First-principles data

Calculations on the gas-phase dissociative ionization e⁻ + SiHFBr2 → SiFBr2⁺ + H + 2 e⁻ with B2GP-PLYP-D3(BJ)//ωB97X-D3(BJ) (remark: not checked against measurements) yield a 0 K thermochemical threshold energy of 11.68 eV.
With B2GP-PLYP-D3(BJ)//ωB97X-D3(BJ), we obtain for the gas-phase dissociative ionization e⁻ + HCN → CH⁺ + N + 2 e⁻ (parent molecule: hydrogen cyanide) (remark: this method's mean absolute error is over its lab check's limit) a 0 K thermochemical threshold energy of 20.39 eV.
Calculations on the gas-phase electron-impact dissociative ionization e + SiCl3(OH) → SiCl2(OH)⁺ + Cl + 2e with CCSD(T)//ωB97X-D3(BJ) (remark: not checked against measurements) yield a 0 K thermochemical threshold energy of 12.29 eV.
With r2SCAN-D4//ωB97X-D3(BJ), we obtain for the loss of Cl⁻ from NiCl(OH) on gas-phase electron attachment to leave neutral Ni(OH) (remark: not checked against measurements) a 0 K thermochemical threshold energy of 0.90 eV.
Calculations on the gas-phase dissociative electron attachment e⁻ + TaH5 → TaH4⁻ + H with r2SCAN-D4//ωB97X-D3(BJ) (remark: not checked against measurements) yield a 0 K thermochemical threshold energy of 1.33 eV.
Calculations on the gas-phase electron-impact dissociative ionization e + ClF3 → ClF2⁺ + F + 2e with ωB97M-V//ωB97X-D3(BJ) (remark: not checked against measurements) yield a 0 K thermochemical threshold energy of 12.70 eV.
With PBE0-D3(BJ)//ωB97X-D3(BJ), we obtain for the gas-phase dissociative ionization e⁻ + SnCl3(NCO) → SnCl3 + NCO⁺ + 2 e⁻ (remark: not checked against measurements) a 0 K thermochemical threshold energy of 15.12 eV.
Calculations on the reaction SiCl(OH)2(g) + e⁻ → Si(OH)2⁺(g) + Cl⁻(g) + e⁻ with CCSD(T)//ωB97X-D3(BJ) (remark: not checked against measurements) yield a 0 K thermochemical threshold energy of 8.27 eV.
Calculations on the gas-phase ion-pair formation e⁻ + HfBr3 → HfBr2⁺ + Br⁻ + e⁻ with PBE0-D3(BJ)//ωB97X-D3(BJ) (remark: not checked against measurements) yield a 0 K thermochemical threshold energy of 8.59 eV.
Calculations on the gas-phase dissociative electron attachment e⁻ + SnMe2(NH2)2 → SnMe(NH2)2 + CH3⁻ with CCSD(T)//ωB97X-D3(BJ) (remark: not checked against measurements) yield a 0 K thermochemical threshold energy of 2.83 eV.
With CCSD(T)//ωB97X-D3(BJ), we obtain for the gas-phase dissociative electron attachment e⁻ + AlCl2(OiPr) → AlCl(OiPr)⁻ + Cl (remark: not checked against measurements) a 0 K thermochemical threshold energy of 3.02 eV.
With ωB97M-V//ωB97X-D3(BJ), we obtain for the process WO2(NH2)2(g) + e⁻ → WO(NH2)2(g) + O⁺(g) + 2e⁻ (remark: not checked against measurements) a 0 K thermochemical threshold energy of 20.82 eV.